First-principles data

Crystal & Case & Functional & Remark & Result \\
\hline
tetragonal SrTiO3 & Ir-on-Ti substitution (IrTi), charge +1, spin 1, about C1 symmetry, nucleus: O with 1 Ti at 1.94 Å, 1 Ir at 1.98 Å and 2 Sr at 2.68 to 2.69 Å, 1.98 Å from the atom with the most spin & r2SCAN on HSE06 geometries & some of the distortion may be the host's own; in a test radical the isotropic part was over 25% off the all-electron value & ¹⁷O isotropic hyperfine coupling constant -2.62 MHz; ¹⁷O anisotropic hfi parameter (A∥ − a)/2 -3.95 MHz \\
CH3CH(a) → CH3(a) + CH(a) on the iridium (100) surface & - & rev-vdW-DF2 & not checked against measurements & reaction energy E_rxn, non-interacting separate adsorbates -0.52 eV \\
a-InZnO (In:Zn = 5:1) & O atom (bonded to 2 In and 2 Zn; 3.82 Å from the defect) at two interstitial H from a split H2 (charge 0; as one H on metal and a hydroxyl; the metals nearest to either H are In at 1.8 Å, Zn at 2.3 Å, In at 2.6 Å, In at 2.8 Å and In at 3.2 Å) & LAK on r2SCAN geometries & such values missed their lab check; a learned potential made the glass & ¹⁷O quadrupolar coupling constant C_Q 1.55 MHz \\
HfO2:Y,V (3.12 and 3.12 cat%, respectively) in the monoclinic P21/c phase & fully relaxed Hf30YVO64 supercell, one special quasi-random structure & DFT-PBEsol & not checked against measurements & average high-frequency dielectric constant ε_∞ 5.12 \\